DFT results

- HCOOH* → HCOO* + H* on Ru(10-15) precovered with 8.9 CO/nm², surface cell area 1.35 nm²: harmonic transition-state theory on optB88-vdW//rev-vdW-DF2 (remark: the same calculation in rev-vdW-DF2 missed its lab check on clean surfaces' barriers; the search may have missed a lower arrangement of the layer) log10(k_rev/s⁻¹) at 300 °C, per site at unit coverages 4.4
- the reaction Ir(cod)(Cp)* → Ir(cyclo[CCHCHCHCH])(cod)* + H* on Ir(111), cod: 1,5-cyclooctadiene: harmonic transition-state theory on RPBE//rev-vdW-DF2 (remark: an adsorbate's ring lies on the surface, and has nearly left its metal; the barrier may be too low, as DFT didn't follow the whole path) log10(k_rev/s⁻¹) at 300 °C, per site at unit coverages -3.2
- splitting of surface-bound Ru(CH3CH(CH2)CH3)Cl(CO)3 into RuCl(CO)3 and CH3CH(CH2)CH3 adsorbates on the aluminum/ruthenium-terminated (110) face of RuAl: harmonic transition-state theory on RPBE//rev-vdW-DF2 (remark: only an estimate, as no saddle converged) log10(k_rev/s⁻¹) at 300 °C, per site at unit coverages -4.6
- the reaction Ti(N(CH3)2)4* → Ti(N(CH3)2)3* + N(CH3)2* on Si-terminated C54-TiSi2(111) precovered with 8.8 Si per nm², 1.82 nm² cell: harmonic transition-state theory on rev-vdW-DF2 (remark: this method missed its lab check on clean surfaces' barriers; the surface itself rearranges; the barrier may be far too high, as the path may not begin at the reactant's lowest pose; the search may have missed a lower arrangement of the layer) log10(k_rev/s⁻¹) at 300 °C, per site at unit coverages 3.1
- *MoO2I2 + *Al → *MoO2I + *AlI on Mo(111): harmonic transition-state theory on r2SCAN+rVV10//rev-vdW-DF2 (remark: the same calculation in rev-vdW-DF2 missed its lab check on barriers; a pose with a barely broken bond is lower; the barrier may be far too high, as the path may not begin at the reactant's lowest pose) log10(k_rev/s⁻¹) at 300 °C, per site at unit coverages 8.0
- the reaction HCHO* → HCO* + H* on Rh(111) precovered with 11.9 F per nm², 1.01 nm² cell: harmonic transition-state theory on rev-vdW-DF2 (remark: this method missed its lab check on clean surfaces' barriers; an adsorbed state may be short-lived; the barrier may be too high, as the path starts above the reactants' lowest state; only an estimate, as no saddle converged) log10(k_rev/s⁻¹) at 300 °C, per site at unit coverages 11.2